Calculated properties

copper indium chromium sulfide (Cu2InCrS4) (space group Pm) by r²SCAN => largest site-resolved magnetic moment 2.86 Bohr magnetons, net magnetization 0.00 T, energy of the lowest non-ferromagnetic order relative to the ferromagnetic state -12 meV per magnetic atom
TiGeTe4 (space group Cmc21) by r²SCAN+D4 => ΔHf -0.43 eV atom⁻¹
lithium ruthenium oxide (Li2RuO3) (space group C2/m) by r²SCAN => ρ 5.12 g/cm^3, decomposition energy (negative if stable) -12 meV atom⁻¹, energy of cohesion 4.71 eV atom⁻¹, N(EF) 0.06 per eV per atom
LiSc2O3 (space group I41/amd), wavelength: 633, thickness: 10 by PBEsol, for the best-conducting or the mean polarisation => lowest plasmon energy for the electric field along the most conductive direction or averaged over directions 2.42 eV
BaB2Se4 (space group Cccm) by r²SCAN => ΔHf -0.85 eV atom⁻¹
tantalum molybdenum selenide (TaMoSe4) (space group P-6m2) by optB86b-vdW => average volume per atom 21.3 Å^3/atom
Ca2H3Br (space group P-3m1) by r²SCAN+rVV10, averaged at 300 K => average hole effective mass 0.28 m_e
cesium niobium oxide (CsNbO3) (space group Pbcm) by r²SCAN => magnetic moment 0.00 Bohr magnetons per atom
RuAsP (space group P2/m) by r²SCAN => ε_inf 18.46
cerium zirconium oxide (CeZr2O6) (space group Pca21) by r²SCAN, an upper bound => polarisation reversal barrier 5.8 meV atom⁻¹
Li-Ir-Pt compound Li2IrPt (space group P-6m2) by r²SCAN, from the Fermi surface => average plasma frequency 6.93 eV
ordered LiMgGa2.5Al0.5 (space group P4/mmm), wavelength: 300, thickness: 10 by PBEsol => minimum plasma frequency over polarization directions 6.04 eV, Ep,mid/Ep,max of the three principal plasma energies 1, reflectance (300 nm) 85 %, quasi-static Q_LSPR (−ε1/ε2) at 300 nm 3.17, L* 89, color coordinate a* -2